Computed values

| Formula | Case | Functional | Remark | O K-edge XAS peak cross-section (1st of 3 peaks) [Mb] | σ_peak (O K-edge, 2nd of 3 peaks) [Mb] | O K-edge XAS peak height (absolute cross section, 3rd of 3 peaks) [Mb] |
|---|---|---|---|---|---|---|
| amorphous phase of InGaZnO4 (270 K/ps quench) | O atom (neighbours Ga at 1.87 Å (which has 4 O), Zn at 1.99 Å (4 O), Zn at 2.07 Å (4 O), Zn at 2.15 Å (6 O)), defect-free, quenched sample 4, 1 eV broadening, energy scale calibrated to ZnO's measured peak | r2SCAN with half a core hole | not checked against measurements; a learned potential made the glass | 1.07 | 1.48 | 0.40 |
| amorphous In-Ga oxide (In:Ga = 1:1) | O atom (neighbours Ga at 1.88 Å (which has 5 O), In at 2.15 Å (5 O), In at 2.16 Å (5 O), In at 2.33 Å (7 O)), defect-free, quenched sample 1, 1 eV broadening, energy scale calibrated to ZnO's measured peak | r2SCAN with a full core hole | not checked against measurements; a learned potential made the glass | 1.11 | 0.80 | 0.57 |